Formula, System, Method, Remark, Switching barrier E_b [meV per formula unit]
"HfO2 in the polar orthorhombic Pca2_1 structure with Al replacing 12.5% and Ce replacing 6.25% of the cations, charge-balanced by vacancies on 3.12% of the O sites", "zero stress, single Hf26Al4Ce2O62 SQS, homogeneous polarization switching via Pbcm, O ions crossing the cation planes", HSE06 on r2SCAN+rVV10 geometries, not checked against measurements, 207.5